Calculated properties

Formula  System  Method  Remark  Result
a-In–Ga–Zn–O with cation ratio In:Ga:Zn = 3:1:1  Ga atom (bonded to 5 O at 1.84 to 2.20 Å), sample 2, generated by quenching, no defect introduced  r2SCAN with semicore states  such values missed their lab check; a learned potential made the glass  gallium-71 quadrupolar coupling C_Q 13.6 MHz
InGaZnO<sub>4</sub> with an amorphous structure  O atom (bonded to 1 In and 2 Ga; to 1 In, 2 Ga and 1 Zn without the defect; 2.83 Å from the defect) at an O vacancy (charge 0; the missing O was bonded to 1 In, 1 Ga and 1 Zn; nearest metals Zn at 1.6 Å, Ga at 1.9 Å, In at 1.9 Å, Ga at 2.6 Å and Ga at 3.0 Å)  r2SCAN  not checked against measurements; a learned potential made the glass; with the core hole its sign may differ  initial-state ΔBE(O 1s) vs. the O mean in the defect-free film 0.16 eV; initial-state O 1s core-level binding energy shift relative to the same atom in the defect-free structure 0.02 eV
bare monoclinic ZrO2(-111)  ordered monolayer of the phosphonic acid C11H25O3P (R-PO(OH)2 → RPO3H* + H*, R = undecyl, H* on a surface anion), 4.51 molecules per nm², 2 per cell  r2SCAN+rVV10 on rev-vdW-DF2 geometries  not checked against measurements; a proton has passed between the heads, so the equation gives their average form  SAM formation energy per molecule vs the unfunctionalized surface and gas-phase precursor (negative if exothermic) -3.62 eV
bare Mo(110) surface  reaction Ru(tmm)(CO)3 → Ru(tmm)(CO)2* + CO* (Ru(tmm)(CO)3 = tricarbonyl(trimethylenemethane)ruthenium) at a full inhibitor layer of trimethoxy(propyl)silane (bound by Si(nPr)(OMe)3 → SiC5H13O2* + CH2O* + ½ H2; 2.0 per nm²), less one molecule per cell,, 1.54 nm² supercell, gas pressure 10 Pa  transition-state theory on r2SCAN+rVV10  not checked against measurements; the inhibitors move aside, over an unknown barrier; with estimated vibrations  Arrhenius activation energy at 250 °C, relative to the adsorbed state 0.76 eV; log10 A (s⁻¹), reaction from the adsorbed state, 250 °C 13.1; log10 of the rate constant from the adsorbed state in s⁻¹ at 250 °C 5.7; log10 of the reverse rate constant in s⁻¹ at 250 °C 12.7; log10 of the forward turnover frequency in s⁻¹ at 250 °C, neglecting the reverse reaction 4.2
reaction Al(acac)(CH3)* → Al(acac)* + CH3* on Al/Ir-terminated IrAl(110)  acac: acetylacetonate  optB88-vdW//rev-vdW-DF2  this method puts whole depositions too far uphill  energy of reaction with all species adsorbed separately 0.24 eV
F<sub>2</sub> adsorbed on OH-terminated amorphous SiO<sub>2</sub> (4.1 OH nm⁻²)  coverage 0.69 per nm², reacted: split into F (on Si) and OHF (with OH from the surface, unbound), 1 F-F bond opened  ωB97M-V//r2SCAN+rVV10  the same calculation in r2SCAN+rVV10 missed its lab check; one small patch, and a learned potential made the glass; the surface is metastable, as it has a lower form; other products may be lower  reactive adsorption energy from the gas (negative if exothermic) -2.03 eV
the transition state of the gas-phase abstraction RhH(CO)4 + CH3 → Rh(CO)4 + CH4  doublet path  ωB97X-D3(BJ)  -  interatomic distance R(Rh-H) of the cleaving bond 1.59 Å; Mayer bond order of the scissile rhodium–hydrogen bond 0.70; bond-forming C···H distance 2.06 Å; Mayer bond order of the forming C-H bond 0.14
outward boron transport at the (0001)-oriented ruthenium surface  1.7 B/nm², subsurface (≤ 2.15 Å deep) → surface, most stable site of each  rev-vdW-DF2 + harmonic transition-state theory  not checked against measurements  decadic logarithm of the 200 °C rate coefficient in s⁻¹ 1.0; decadic logarithm of the 300 °C rate coefficient in s⁻¹ 3.1; decadic logarithm of the 400 °C rate coefficient in s⁻¹ 4.5
gaseous FeBr(CO)2⁺  quintet, cation of: bromodicarbonyliron  ωB97X-D3(BJ)  -  q<sub>Hirshfeld</sub>(Fe) 0.51 e; q<sub>Hirshfeld</sub>(Br) -0.06 e; net Hirshfeld charge of each carbonyl (CO) ligand 0.28 e; Hirshfeld spin population ρ<sub>spin</sub>(Fe) 3.56; Hirshfeld spin population ρ<sub>spin</sub>(Br) 0.32; Hirshfeld spin population ρ<sub>s</sub> of each carbonyl 0.06
[Ga(H<sub>3</sub>SiO<sub>4</sub>)<sub>2</sub>(H<sub>2</sub>O)<sub>4</sub>]⁺(aq)  octahedral, singlet, ligand bound by 2 O, protonated at O ×6; ligand, in any protonation state: silicate  B3LYP-D4/C-PCM with 12 explicit outer waters  -  average distance from gallium to the oxygen donor atoms of the ligand 1.897 Å; average Ga–O<sub>w</sub> bond distance 2.066 Å; no. of H-bonds donated to outer H₂O 10; number of hydrogen bonds donated to the solute by outer-shell water molecules 4
gaseous MoO(OSiH2OSiH2OSiH2OSiH2Cl)Cl3  -  ωB97X-D3(BJ)  -  μ<sub>tot</sub> 2.83 D
platinum  Cd<sub>Pt</sub>  PBEsol  this method missed its lab check  triply degenerate eigenvalue of the elastic dipole tensor (> 0 for dilatation of the crystal) 4.7 eV